{"compound": "monoclinic HfO2", "space_group": "P21/c", "system": "Y on Hf's site next to Zr on Hf's site, charge 0, spin 1/2, about C1 symmetry, nucleus: Hf with 7 O at 2.05 to 2.18 Å, 2.16 Å from the atom with the most spin", "method": "DD-PBE0 on HSE06 geometries", "remark": "the isotropic part lacks core polarization", "¹⁷⁷Hf isotropic hyperfine parameter a_iso [MHz]": -16.9, "axial part (A∥ − A_iso)/2 of the ¹⁷⁷Hf hyperfine tensor [MHz]": -0.65}